Simulation summary

[PBEsol ΔSCF on r2SCAN+rVV10 geometries] pristine monoclinic ZrO₂(-111), N atom (in C4H10N; bonded to 2 C, and to Zr of the surface) of reacted Ta(NtBu)(NEt2)3 (split into C12H29N3Ta (on O and Zr) and C4H10N (on Zr)), coverage 0.56 per nm² (remark: not checked against measurements; other products may be lower): core-level N 1s binding-energy shift relative to N bonded to 2 C and Ta in gaseous Ta(NtBu)(NEt2)3 = -0.68 eV
[HSE06 ΔSCF] GaN(0001) with an overlayer of Al₂SiO₅, N atom (bonded to 1 Ge at 1.80 Å and 3 Ga at 2.00 to 2.08 Å; bonded to the added Ge; 1.5 Å into the GaN from the interface at the Ga face (0001) of GaN) at a Ga dangling bond (backed by three N) with Ge in place of the Ga (charge +2; 1.3 Å into the GaN from the interface at the Ga face (0001) of GaN) in a stack (remark: atoms' shifts narrowly missed their lab check; one small model of the interface): N 1s core-level shift relative to the mean binding energy inside defect-free GaN = 1.91 eV
[PBEsol ΔSCF on r2SCAN+rVV10 geometries] bare (111)-oriented aluminum surface, N atom (bonded to 2 C and Ti, and to Al of the surface; one of 2 alike) of intact adsorbed Ti(NMe2)4, coverage 0.91 per nm² (remark: not checked against measurements; partly dissociated, with a bond stretched by over 18%): N 1s binding energy shift with respect to N bound to 2 C and one Ti in gas-phase TDMAT (work function of the adsorbate-free surface added) = -0.15 eV
[PBEsol ΔSCF on r2SCAN geometries] wurtzite GaN [P63mc], interstitial Ta, charge +3, atom: N with 1 Ta at 1.97 Å and 3 Ga at 1.98 to 1.99 Å, 2.0 Å from the defect (remark: such values missed their lab check; metastable, as the same atoms form a lower defect): N 1s core-electron binding energy shift (ΔCEBE) relative to the pristine lattice = 1.25 eV
[PBEsol ΔSCF on r2SCAN geometries] zinc-blende ZnSe, substitutional N on the Se site next to a vacant Se site, charge +1, atom: N with 4 Zn at 1.91 to 1.99 Å, part of the defect (remark: such values missed their lab check): N 1s core-level shift with respect to N_Se in the -1 charge state = 0.69 eV
[PBEsol ΔSCF on HSE06 geometries] SiO₂/Si₃N₄, N atom (bonded to 1 B at 1.49 Å and 2 Si at 1.77 Å; bonded to the added B; 5.2 Å into the amorphous Si3N4 from the interface) at a Si dangling bond (backed by three N) with B in place of the Si (charge -2; 6.6 Å into the amorphous Si3N4 from the interface) in a stack (remark: atoms' shifts narrowly missed their lab check; one small model of the interface; its carriers may lie in a trap of the stack's own): ΔEB(N 1s) referenced to the average line position inside the a-Si₃N₄ layer without the defect = -0.82 eV, initial-state N 1s CLS vs. the mean line of the defect-free a-Si₃N₄ interior = -0.80 eV, N 1s CLS, screening part (ref. mean line inside defect-free a-Si₃N₄) = -0.02 eV
[HSE06 ΔSCF on r2SCAN geometries] HfZrO4 [Pc], N on O's site next to Ti on Hf's site, polar orthorhombic phase, Hf and Zr in alternate (001) planes, charge +3, on the O site with 2 Hf at 2.04 to 2.13 Å and 1 Zr at 2.17 Å, atom: N with 2 O at 1.45 Å, 1 Ti at 1.98 Å and 1 Hf at 2.35 Å, part of the defect (remark: such values missed their lab check): N 1s core-level shift with respect to N_O in the -1 charge state = 6.55 eV
[PBEsol ΔSCF on HSE06 geometries] pseudomorphic Al0.25Ga0.75N on GaN(0001), N atom (bonded to 4 Ga at 1.91 to 1.99 Å; 2.3 Å from the defect's centre; 3.6 Å into the GaN from the interface at the N face (000-1) of GaN) at interstitial H (charge -1; 2.3 Å into the GaN from the interface at the N face (000-1) of GaN) in a stack (remark: atoms' shifts narrowly missed their lab check; one small model of the interface; the alloy is an ordered stand-in): N 1s core-level shift relative to the mean binding energy inside defect-free GaN = -0.56 eV, N 1s binding energy shift due to initial-state effects, relative to the line averaged over the GaN interior before the defect is introduced = -0.52 eV, contribution of final-state effects to the nitrogen 1s XPS peak shift from the mean position inside the GaN without the defect = -0.04 eV
[PBEsol ΔSCF on HSE06 geometries] Si₃N₄ on polar Al₀.₂₅Ga₀.₇₅N surfaces, N atom (bonded to 3 Si at 1.66 to 1.76 Å; 5.3 Å from the defect's centre; 5.4 Å into the amorphous Si3N4 from the interface at the metal face (0001) of Al0.25Ga0.75N) at an N vacancy (charge -1; 3.7 Å into the amorphous Si3N4 from the interface at the N face (000-1) of Al0.25Ga0.75N) in a stack (remark: atoms' shifts narrowly missed their lab check; one small model of the interface; includes this model's interface dipole): N 1s core-level shift relative to the mean binding energy inside defect-free Al₀.₂₅Ga₀.₇₅N = 0.30 eV, N 1s binding energy shift due to initial-state effects, relative to the line averaged over the Al₀.₂₅Ga₀.₇₅N interior before the defect is introduced = -0.46 eV, contribution of final-state effects to the nitrogen 1s XPS peak shift from the mean position inside the Al₀.₂₅Ga₀.₇₅N without the defect = 0.76 eV
[RPBE ΔSCF on r2SCAN+rVV10 geometries] bare (110)-oriented tungsten surface, N atom (in C12H30MoN4; bonded to 2 C and Mo, and to W of the surface) of reacted Mo(NtBu)2(NMe2)2 (split into C10H24MoN3 (on W) and C2H6N (on W)), coverage 0.67 per nm² (remark: not checked against measurements; other products may be lower): core-level N 1s binding-energy shift (relative to N bonded to 2 C and Mo in gaseous Mo(NtBu)2(NMe2)2, after adding the adsorbate-free surface's work function) = -0.22 eV
[r2SCAN ΔSCF on r2SCAN+rVV10 geometries] hydroxylated (111)-oriented slab of bixbyite In₂O₃ with 3.4 bridged OH groups per nm², N atom (in C4H13N2Si; bonded to 2 C and Si) of the adsorbed product of the step O-H* + SiH(NMe2)3 → O-SiH(NMe2)2* + HNMe2, coverage 0.56 per nm² (remark: not checked against measurements; the product may have lower forms): EB(N 1s) − EB(N 1s, N bonded to 2 C and Si in gas-phase SiH(NMe2)3) = -0.56 eV, initial-state N 1s CLS (ref.: N bonded to 2 C and Si in gas-phase TDMAS, SiH(NMe2)3) = 0.27 eV, ΔEFS, final-state part of the N 1s CLS referenced to N bound to 2 C and Si in gaseous HSi(NMe2)3 = -0.83 eV
[HSE06 ΔSCF on r2SCAN+rVV10 geometries] hydroxylated monoclinic HfO2(-111), with 2.3 terminal OH and 2.3 bridging OH per nm², N atom (in C6H15HfN2; bonded to 2 C and Hf, and to Hf of the surface; N-C 1.46 to 1.49 Å, N-Hf 2.15 Å, N-surface Hf 2.27 Å) of the adsorbed product of the step O-Hf(NEtMe)3* → O-Hf(NEtMe)(NMeCHMe)* + HNEtMe (earlier: Hf(NEtMe)4 binds at O-H and loses NEtMe as HNEtMe), coverage 0.76 per nm² (remark: not checked against measurements; the product may have lower forms): change in N 1s binding energy from its value for N bonded to 2 C and one Hf in tetrakis(ethylmethylamido)hafnium(IV) vapour = -0.01 eV